DFT results

Compound & System & Method & Remark & Standard Gibbs energy change at 25 °C [kJ/mol] \\
\hline
aqueous conversion of [In(C7H6N2)(H2O)5]³⁺ (octahedral, singlet, ligand bound by 1 ring N, protonated at ring N) to [In(C7H6N2)(H2O)6]³⁺ (pentagonal bipyramidal, singlet, ligand bound by 1 ring N, protonated at ring N) & balanced by liquid water; ligand, in any protonation state: benzimidazole & r2SCAN-D4/SMD//B3LYP-D4 with no outer waters & not checked against measurements & 18.2 \\
aqueous conversion of [MnF4(H2O)2]⁻ (octahedral, quintet) to [MnF4(H2O)]⁻ (square pyramidal, quintet) & H₂O(l) used to balance the equation & PBE0-D3(BJ)/SMD//B3LYP-D4 with no outer waters & not checked against measurements & -0.5 \\
the aqueous conversion of [Cu(C2O4)(OH)]²⁻ (linear, singlet, ligand bound by 1 carboxyl O) to [Cu(C2O4)(OH)]²⁻ (T-shaped, singlet, ligand bound by 2 carboxyl O) & ligand, in any protonation state: oxalate & ωB97M-V/SMD//B3LYP-D4 with 12 explicit outer waters and a learned potential's vibrations & not checked against measurements; unsure by about 10 kJ/mol & 29.0 \\
aqueous conversion of [Sc(C5H7O2)(H2O)5]²⁺ (capped trigonal prismatic, singlet, ligand bound by 2 carbonyl O) to [Sc(C5H7O2)(H2O)6]²⁺ (square antiprismatic, singlet, ligand bound by 2 carbonyl O) & balanced by liquid water; ligand, in any protonation state: acetylacetonate & PBE0-D3(BJ)/SMD//B3LYP-D4 with no outer waters & not checked against measurements & 16.9 \\
aqueous conversion of [PbF2(H2O)] (distorted trigonal pyramidal, singlet) to [PbF2] (bent, singlet) & H₂O(l) used to balance the equation & PBE0-D3(BJ)/SMD//B3LYP-D4 with no outer waters & not checked against measurements & 6.6 \\
aqueous conversion of [Cu(C2H7NO)2(H2O)2]²⁺ (octahedral, doublet, ligand bound by 2 alcohol OH and 2 amine N, protonated at coordinated alcohol O ×2) to [Cu(C2H7NO)2(H2O)]²⁺ (square pyramidal, doublet, ligand bound by 2 alcohol OH and 2 amine N, protonated at coordinated alcohol O ×2) & balanced by liquid water; ligand, in any protonation state: ethanolamine & r2SCAN-D4/SMD//B3LYP-D4 with no outer waters & not checked against measurements & 2.0 \\
aqueous conversion of [TiOCl2(OH)(H2O)2]⁻ (distorted octahedral, singlet) to [TiOCl2(OH)(H2O)]⁻ (square pyramidal, singlet) & H₂O(l) used to balance the equation & PBE0-D3(BJ)/SMD//B3LYP-D4 with no outer waters & not checked against measurements & -7.7 \\
aqueous conversion of [Ag(NH2OH)(H2O)3]⁺ (roughly seesaw, singlet, ligand bound by 1 amine N, protonated at O on N) to [Ag(NH2OH)(H2O)]⁺ (linear, singlet, ligand bound by 1 amine N, protonated at O on N) & balanced by liquid water; ligand, in any protonation state: hydroxylamine & r2SCAN-D4/SMD//B3LYP-D4 with no outer waters & not checked against measurements & 0.0 \\
aqueous conversion of [Ni(C2H8N2)2(H2O)2]²⁺ (octahedral, triplet, ligand bound by 4 amine N) to [Ni(C2H8N2)2]²⁺ (square planar, singlet, ligand bound by 4 amine N) & balanced by liquid water; ligand, in any protonation state: ethylenediamine & r2SCAN-D4/SMD//B3LYP-D4 with no outer waters & not checked against measurements & 22.8 \\
aqueous conversion of [FeF5(H2O)]²⁻ (octahedral, sextet) to [FeF5]²⁻ (trigonal bipyramidal, sextet) & H₂O(l) used to balance the equation & ωB97M-V/SMD//B3LYP-D4 with no outer waters & not checked against measurements & -3.4 \\
aqueous conversion of [AlF3(H2O)3] (octahedral, singlet) to [AlF3(H2O)] (tetrahedral, singlet) & H₂O(l) used to balance the equation & r2SCAN-D4/SMD//B3LYP-D4 with no outer waters & not checked against measurements & 19.3 \\
the aqueous conversion of [Al(C4H3O6)(H2O)3] (octahedral, singlet, ligand bound by 1 alcohol O and 2 carboxyl O, protonated at alcohol O) to [Al(C4H4O6)(OH)(H2O)3] (octahedral, singlet, ligand bound by 1 alcohol O and 1 carboxyl O, protonated at alcohol O and carboxyl O) & balanced by liquid water; ligand, in any protonation state: L-tartrate & PBE0-D3(BJ)/SMD//B3LYP-D4 with no outer waters & not checked against measurements & 21.2 \\
aqueous conversion of [Ta(O2)3(H2O)2]⁻ (distorted dodecahedral, singlet, ligand bound by 6 O) to [Ta(HO2)(O2)2(OH)(H2O)]⁻ (dodecahedral, singlet, ligand bound by 5 O and 1 OH, protonated at coordinated O) & balanced by liquid water; ligand, in any protonation state: peroxide & ωB97M-V/SMD//B3LYP-D4 with no outer waters & not checked against measurements & 1.0 \\
aqueous conversion of [MoO3Cl2(H2O)]²⁻ (distorted octahedral, singlet) to [MoO3Cl2]²⁻ (trigonal bipyramidal, singlet) & H₂O(l) used to balance the equation & LC-ωPBE-D3(BJ)/SMD//B3LYP-D4 with no outer waters & not checked against measurements & -9.2 \\
aqueous conversion of [Co(NH3)(OH)(H2O)4]⁺ (octahedral, quartet) to [Co(NH3)(OH)(H2O)2]⁺ (tetrahedral, quartet) & H₂O(l) used to balance the equation & r2SCAN-D4/SMD//B3LYP-D4 with no outer waters & not checked against measurements; a structure keeps a stray imaginary mode & 6.0 \\
aqueous conversion of [In(C4H4NO2)(H2O)5]²⁺ (octahedral, singlet, ligand bound by 1 amide N) to [In(C4H4NO2)(H2O)6]²⁺ (pentagonal bipyramidal, singlet, ligand bound by 1 amide N) & balanced by liquid water; ligand, in any protonation state: succinimidate & LC-ωPBE-D3(BJ)/SMD//B3LYP-D4 with no outer waters & not checked against measurements & 30.5 \\